(001)-oriented HfN5Zr4 surface (No. 87), film thickness 4.5 Å / PBEsol (remark: doubtful) / density of states N(E) averaged over approximately E_F ± 0.2 eV: 0.526 states/eV per atom
rock-salt TiN (Fm-3m), (001) surface, 18.9 Å film / PBE / density of states N(E) averaged over approximately E_F ± 0.2 eV: 0.391 states/eV per atom
(100)-oriented BiCuInZr surface (No. 129), film thickness 4.2 Å / PW91 / density of states N(E) averaged over approximately E_F ± 0.2 eV: 0.537 states/eV per atom
GeMgMn, thin (001)-oriented layer, ~13 Å thick / LDA (remark: doubtful) / density of states N(E) averaged over approximately E_F ± 0.2 eV: 0.573 states/eV per atom / spin polarisation of the electronic states near the Fermi level: -21.71 %
(110)-oriented GeSiW surface (No. 107), film thickness 9.3 Å / optB86b-vdW / density of states N(E) averaged over approximately E_F ± 0.2 eV: 0.631 states/eV per atom
(11-20)-oriented HfN2Ta surface (No. 187), film thickness 4.5 Å / PBEsol / density of states N(E) averaged over approximately E_F ± 0.2 eV: 0.711 states/eV per atom
(11-20)-oriented HfSi2Ti surface (No. 166), film thickness 7.6 Å / PBEsol / density of states N(E) averaged over approximately E_F ± 0.2 eV: 0.828 states/eV per atom
GeNiPdSi (No. 31) / PBE / density of states N(E) averaged over approximately E_F ± 0.2 eV: 0.275 states/eV per atom